Calculated properties

* C₃H₆N₁₀O₂ (Pc, #7): r2SCAN+rVV10 electron density-of-states effective mass 11 m₀, CB effective density of states at 300 K 9.5e+20 per cm³, splitting between the lowest and second-lowest conduction bands 0.00 eV, hole effective mass m_p* 11 m₀, effective hole mass for density of states calculations 9.7 m₀, effective valence band density of states (300 K) 7.6e+20 per cm³
* UInPb₂S₆ (R3, #146): r2SCAN+rVV10 electron density-of-states effective mass 6.3 m₀, CB effective density of states at 300 K 3.9e+20 per cm³, spacing of the two lowest conduction bands in the spin channel of the CBM 0.06 eV, effective hole mass for density of states calculations 25 m₀, effective valence band density of states (300 K) 3.1e+21 per cm³, splitting between the top valence band and the next same-spin band 0.18 eV
* PrHAt₂ (R3m, #160): r2SCAN+rVV10 electron density-of-states effective mass 3.1 m₀, CB effective density of states at 300 K 1.4e+20 per cm³, splitting between the lowest and second-lowest conduction bands 0.61 eV, hole effective mass m_p* 1.0 m₀, effective hole mass for density of states calculations 1.3 m₀, effective valence band density of states (300 K) 3.8e+19 per cm³
* HoTaO4 (C2/c): r²SCAN electron density-of-states effective mass 3.2 m₀, CB effective density of states at 300 K 1.4e+20 per cm³, splitting between the lowest and second-lowest conduction bands 0.08 eV, hole effective mass m_p* 2.3 m₀, effective hole mass for density of states calculations 2.8 m₀, effective valence band density of states (300 K) 1.2e+20 per cm³
* La₃PS₆ (Cmc2₁, #36): r2SCAN+rVV10 electron density-of-states effective mass 4.5 m₀, CB effective density of states at 300 K 2.4e+20 per cm³, splitting between the lowest and second-lowest conduction bands 0.00 eV, hole effective mass m_p* 1.8 m₀, effective hole mass for density of states calculations 3.9 m₀, effective valence band density of states (300 K) 2e+20 per cm³
* TiZnY₂O₆ (P2₁/c, #14): r²SCAN electron density-of-states effective mass 2.1 m₀, CB effective density of states at 300 K 7.4e+19 per cm³, splitting between the lowest and second-lowest conduction bands 0.09 eV, hole effective mass m_p* 3.2 m₀, effective hole mass for density of states calculations 10 m₀, effective valence band density of states (300 K) 8e+20 per cm³
* RuCs₂O₄ (Pnma, #62): r²SCAN electron density-of-states effective mass 16 m₀, CB effective density of states at 300 K 1.6e+21 per cm³, spacing of the two lowest conduction bands in the spin channel of the CBM 0.00 eV, effective hole mass for density of states calculations 23 m₀, effective valence band density of states (300 K) 2.8e+21 per cm³, splitting between the top valence band and the next same-spin band 0.00 eV
* AlInSr₂O₅ (Cmc2₁, #36): r²SCAN electron density-of-states effective mass 0.37 m₀, CB effective density of states at 300 K 5.6e+18 per cm³, splitting between the lowest and second-lowest conduction bands 1.13 eV, hole effective mass m_p* 6.5 m₀, effective hole mass for density of states calculations 7.8 m₀, effective valence band density of states (300 K) 5.5e+20 per cm³
* GaUCl5 (C2/c): r2SCAN+U electron density-of-states effective mass 18 m₀, CB effective density of states at 300 K 1.9e+21 per cm³, spacing of the two lowest conduction bands in the spin channel of the CBM 0.00 eV, separation between E_c↑ and E_c↓ 0.97 eV, hole effective mass m_p* 3.8 m₀, effective hole mass for density of states calculations 2.0 m₀
* Y₂Ba₂Ge₄O₁₃ (C2/c, #15): r²SCAN electron density-of-states effective mass 0.44 m₀, CB effective density of states at 300 K 7.3e+18 per cm³, splitting between the lowest and second-lowest conduction bands 0.41 eV, hole effective mass m_p* 13 m₀, effective hole mass for density of states calculations 11 m₀, effective valence band density of states (300 K) 9.3e+20 per cm³
* Cs2ClF (R-3m): r2SCAN+rVV10 electron density-of-states effective mass 0.43 m₀, CB effective density of states at 300 K 7.1e+18 per cm³, splitting between the lowest and second-lowest conduction bands 0.98 eV, hole effective mass m_p* 8.7 m₀, effective hole mass for density of states calculations 17 m₀, effective valence band density of states (300 K) 1.7e+21 per cm³
* CeInSe2 (R-3m): r2SCAN+rVV10 electron density-of-states effective mass 15 m₀, CB effective density of states at 300 K 1.5e+21 per cm³, spacing of the two lowest conduction bands in the spin channel of the CBM 0.00 eV, effective hole mass for density of states calculations 25 m₀, effective valence band density of states (300 K) 3.2e+21 per cm³, splitting between the top valence band and the next same-spin band 0.00 eV
* RuZnTlF₆ (Imma, #74): r²SCAN electron density-of-states effective mass 21 m₀, CB effective density of states at 300 K 2.4e+21 per cm³, spacing of the two lowest conduction bands in the spin channel of the CBM 1.20 eV, hole effective mass m_p* 7.3 m₀, effective hole mass for density of states calculations 14 m₀, effective valence band density of states (300 K) 1.3e+21 per cm³
* ScP₃O₉ (Cc, #9): r²SCAN electron density-of-states effective mass 9.2 m₀, CB effective density of states at 300 K 7.1e+20 per cm³, splitting between the lowest and second-lowest conduction bands 0.00 eV, hole effective mass m_p* 9.7 m₀, effective hole mass for density of states calculations 11 m₀, effective valence band density of states (300 K) 8.6e+20 per cm³
* CmCoH₄ (Cmcm, #63): r²SCAN electron density-of-states effective mass 1.2 m₀, CB effective density of states at 300 K 3.2e+19 per cm³, spacing of the two lowest conduction bands in the spin channel of the CBM 0.20 eV, hole effective mass m_p* 0.68 m₀, effective hole mass for density of states calculations 0.82 m₀, effective valence band density of states (300 K) 1.9e+19 per cm³
* PtMg₃H₆ (Cmc2₁, #36): r²SCAN electron density-of-states effective mass 2.9 m₀, CB effective density of states at 300 K 1.2e+20 per cm³, splitting between the lowest and second-lowest conduction bands 0.23 eV, hole effective mass m_p* 0.75 m₀, effective hole mass for density of states calculations 1.1 m₀, effective valence band density of states (300 K) 3.1e+19 per cm³
* K₆TeO₆ (R3̄, #148): r²SCAN electron density-of-states effective mass 0.48 m₀, CB effective density of states at 300 K 8.5e+18 per cm³, splitting between the lowest and second-lowest conduction bands 2.13 eV, hole effective mass m_p* 14 m₀, effective hole mass for density of states calculations 19 m₀, effective valence band density of states (300 K) 2e+21 per cm³
* Ba₄As₂ICl (P2/m, #10): r2SCAN+rVV10 electron density-of-states effective mass 0.91 m₀, CB effective density of states at 300 K 2.2e+19 per cm³, splitting between the lowest and second-lowest conduction bands 0.02 eV, hole effective mass m_p* 3.0 m₀, effective hole mass for density of states calculations 5.6 m₀, effective valence band density of states (300 K) 3.3e+20 per cm³
* InBe₂CsF₈ (C2/m, #12): r²SCAN electron density-of-states effective mass 0.92 m₀, CB effective density of states at 300 K 2.2e+19 per cm³, splitting between the lowest and second-lowest conduction bands 2.52 eV, hole effective mass m_p* 19 m₀, effective hole mass for density of states calculations 25 m₀, effective valence band density of states (300 K) 3.1e+21 per cm³
* MgH₂P₂O₇ (C2/c, #15): r²SCAN electron density-of-states effective mass 0.50 m₀, CB effective density of states at 300 K 8.7e+18 per cm³, splitting between the lowest and second-lowest conduction bands 1.78 eV, hole effective mass m_p* 6.2 m₀, effective hole mass for density of states calculations 16 m₀, effective valence band density of states (300 K) 1.6e+21 per cm³
* Mo₂ZrO₈ (P3̄1c, #163): r2SCAN+rVV10 electron density-of-states effective mass 2.0 m₀, CB effective density of states at 300 K 7.3e+19 per cm³, splitting between the lowest and second-lowest conduction bands 0.00 eV, hole effective mass m_p* 7.2 m₀, effective hole mass for density of states calculations 12 m₀, effective valence band density of states (300 K) 1.1e+21 per cm³
* BeKCsH₄ (Cmcm, #63): r²SCAN electron density-of-states effective mass 1.3 m₀, CB effective density of states at 300 K 3.6e+19 per cm³, splitting between the lowest and second-lowest conduction bands 0.46 eV, hole effective mass m_p* 1.5 m₀, effective hole mass for density of states calculations 1.8 m₀, effective valence band density of states (300 K) 5.9e+19 per cm³
* FeTi2(PO4)3 (R-3c): r2SCAN+U electron density-of-states effective mass 15 m₀, CB effective density of states at 300 K 1.4e+21 per cm³, spacing of the two lowest conduction bands in the spin channel of the CBM 0.00 eV, separation between E_c↑ and E_c↓ 1.20 eV, hole effective mass m_p* 12 m₀, effective hole mass for density of states calculations 7.7 m₀
* Cs₃VCl₆·4H₂O (Immm, #71): r2SCAN+U electron density-of-states effective mass 8.5 m₀, CB effective density of states at 300 K 6.2e+20 per cm³, spacing of the two lowest conduction bands in the spin channel of the CBM 1.66 eV, separation between E_c↑ and E_c↓ 1.26 eV, hole effective mass m_p* 18 m₀, effective hole mass for density of states calculations 12 m₀
* MgBaPF (P4/nmm, #129): r²SCAN electron density-of-states effective mass 0.55 m₀, CB effective density of states at 300 K 1e+19 per cm³, splitting between the lowest and second-lowest conduction bands 0.50 eV, hole effective mass m_p* 0.94 m₀, effective hole mass for density of states calculations 4.7 m₀, effective valence band density of states (300 K) 2.5e+20 per cm³
* SnCuYTeSe₂ (Cmcm, #63): r2SCAN+rVV10 electron density-of-states effective mass 1.0 m₀, CB effective density of states at 300 K 2.5e+19 per cm³, splitting between the lowest and second-lowest conduction bands 0.26 eV, hole effective mass m_p* 0.48 m₀, effective hole mass for density of states calculations 0.66 m₀, effective valence band density of states (300 K) 1.3e+19 per cm³
* WScN₃ (P2₁/m, #11): r²SCAN electron density-of-states effective mass 0.80 m₀, CB effective density of states at 300 K 1.8e+19 per cm³, splitting between the lowest and second-lowest conduction bands 1.03 eV, hole effective mass m_p* 2.4 m₀, effective hole mass for density of states calculations 5.6 m₀, effective valence band density of states (300 K) 3.3e+20 per cm³
* Mn₂ZnRb₃F₉ (P3̄m1, #164): r2SCAN+U electron density-of-states effective mass 0.49 m₀, CB effective density of states at 300 K 8.6e+18 per cm³, spacing of the two lowest conduction bands in the spin channel of the CBM 1.49 eV, hole effective mass m_p* 22 m₀, effective hole mass for density of states calculations 31 m₀, effective valence band density of states (300 K) 4.3e+21 per cm³
* TaPrNaKO₅ (P4/nmm, #129): r²SCAN electron density-of-states effective mass 0.96 m₀, CB effective density of states at 300 K 2.3e+19 per cm³, splitting between the lowest and second-lowest conduction bands 0.81 eV, hole effective mass m_p* 2.0 m₀, effective hole mass for density of states calculations 3.4 m₀, effective valence band density of states (300 K) 1.6e+20 per cm³
* SnBi₆Se₁₀ (R3̄m, #166): r2SCAN+rVV10 electron density-of-states effective mass 0.23 m₀, CB effective density of states at 300 K 2.8e+18 per cm³, splitting between the lowest and second-lowest conduction bands 0.06 eV, hole effective mass m_p* 1.2 m₀, effective hole mass for density of states calculations 0.73 m₀, effective valence band density of states (300 K) 1.6e+19 per cm³
* K₂RbBN₂ (I4/mmm, #139): r²SCAN electron density-of-states effective mass 0.43 m₀, CB effective density of states at 300 K 7.1e+18 per cm³, splitting between the lowest and second-lowest conduction bands 2.28 eV, hole effective mass m_p* 3.3 m₀, effective hole mass for density of states calculations 8.8 m₀, effective valence band density of states (300 K) 6.5e+20 per cm³
* Pu₂ScTl₃S₆ (C2/m, #12): r2SCAN+rVV10 electron density-of-states effective mass 14 m₀, CB effective density of states at 300 K 1.3e+21 per cm³, spacing of the two lowest conduction bands in the spin channel of the CBM 0.00 eV, effective hole mass for density of states calculations 16 m₀, effective valence band density of states (300 K) 1.5e+21 per cm³, splitting between the top valence band and the next same-spin band 0.00 eV